DFT results

According to r2SCAN shifted to the HSE06 gap, monoclinic DyLi3Pm2Se6 [#12] has a long-wavelength limit of the optical refractive index n∞ of 2.49, an ion-clamped dielectric constant of 6.19, a refractive index n (λ = 589 nm) of 2.68, a birefringence in the long-wavelength limit of 0.111, a birefringence (λ = 589 nm) of 0.150 and a lowest photon energy with direct absorption coefficient α_dir ≥ 1 μm⁻¹ of 3.27 eV.
At the DFT-r2SCAN level, rhombohedral FeNi3Zr2 [#166] shows an ε2 at 0.5 eV excluding the intraband (Drude) term of 85, an ε2 at 0.75 eV excluding the intraband (Drude) term of 62, an ε2 at 1 eV excluding the intraband (Drude) term of 50, an ε2 at 1.25 eV excluding the intraband (Drude) term of 40, an ε2 at 1.5 eV excluding the intraband (Drude) term of 35 and an ε2 at 2 eV excluding the intraband (Drude) term of 27.
At the r2SCAN+rVV10 level, monoclinic Cs2Ga2S3Te [#8] shows an energy separation ΔE to the next valence band of 0.00 eV.
According to r2SCAN+rVV10, monoclinic Ag6S2Te [#12] has a N(EF) including spin-orbit coupling of 0.013 per eV per atom.
According to r2SCAN+U, monoclinic Bi2CoO6Ti [#14] has a mean atomic volume of 12.2 Å3/atom.
According to DFT-r2SCAN, rhombohedral Cu2PtSc4Zn [#166] has a (ρλ)_max (worst transport axis) of 14.4 ×10⁻¹⁶ Ω m².
At the r2SCAN+U+rVV10 level, monoclinic BaCl5Mn [#9] shows a splitting between the top valence band and the next same-spin band of 0.00 eV.
At the DFT-r2SCAN level, tetragonal CoGe4Ir3Y2 [#115] shows a minimum iridium–germanium bond distance d_min of 2.42 Å, a minimum cobalt–germanium bond distance d_min of 2.44 Å and a minimum yttrium–iridium bond distance d_min of 3.17 Å.
At the DFT-r2SCAN level, orthorhombic Eu2O5Ti shows an electron effective mass along the b axis of 19 mₑ and an effective electron mass in the c direction of 29 mₑ.
According to DFT-r2SCAN, orthorhombic CoHfSi [#63] has a real part ε1 of the complex permittivity for 633 nm light of -0.18 and an imaginary dielectric function ε2(633 nm) of 18.
At the DFT-r2SCAN level, Gd3Si2O8Br [Ima2] shows a magnetic moment per atom of 0.00 μ_B/atom.
According to r2SCAN+U, rhombohedral Cr3O24S6Zn [#146] has a (ρλ)_max (worst transport axis) of 521 ×10⁻¹⁶ Ω m² and a transport spin polarization of 100 %.
According to DFT-r2SCAN, orthorhombic Mo5W6Zr [#71] has a mean atomic volume of 16.1 Å3/atom.
According to r2SCAN+rVV10, orthorhombic Cl5Na4Tl [#71] has a minimum sodium–chlorine bond distance d_min of 2.73 Å and a minimum thallium–chlorine bond distance d_min of 2.94 Å.
At the DFT-HSE06 level, monoclinic Br4OPaTl [#12] shows a calculated bandgap energy of 3.31 eV.
At the DFT-r2SCAN level, orthorhombic Ir3RuV4 [#26] shows an average QTAIM atomic volume of V of 9.0 Å3, an average QTAIM atomic volume of Ru of 16.5 Å3 and an average QTAIM atomic volume of Ir of 18.8 Å3.